| Formula | Case | Functional | Remark | d_TS(Sc-N), breaking bond [Å] | Magnitude of the imaginary frequency at the transition state in the rigid-slab approximation [1/cm] | q_ads(TS), net Bader charge [e] | ZPVE correction to the forward barrier height [eV] |
|---|---|---|---|---|---|---|---|
| reaction Sc(CH3NC(CH3)NCH2)(Me-amd)* → Sc(Me-amd)* + CH3NC(CH3)NCH2* on Sc/Si-terminated ScSi(010) (axes c < a < b) | Me-amd: N,N'-dimethylacetamidinate | rev-vdW-DF2 | the program warned about an electronic state | 3.59 | 51 | -1.69 | -0.05 |